formula, case, method, Ru 4d character of the added electron's orbital in the geometry-optimised anion [%], C 2p character of the added electron's orbital in the geometry-optimised anion [%], C 2s character of the added electron's orbital in the geometry-optimised anion [%], O 2p character of the added electron's orbital in the geometry-optimised anion [%], added-electron orbital character not attributable to occupied free-atom shells (geometry-optimized anion) [%], excess-electron orbital RMS radius (optimised anion) [angstrom]
gaseous Ru(CO)3(thf), name: tricarbonyl(tetrahydrofuran)ruthenium, ωB97M-V//ωB97X-D3(BJ), 38, 27, 12, 12, 9, 1.9